Simulation summary

Within rVV10, trigonal Ge2 Pb1 Sn1 Te6 (P312) (+1% (0001) biaxial strain, out-of-plane dimension fixed) (remark: without LO-TO splitting) is found to have a highest zone-center phonon of 243 cm⁻¹. tetragonal Ga1 Ni6 Ta1 (P4/mmm) was studied in BEEF-vdW, where its formation energy equals -0.36 eV per atom.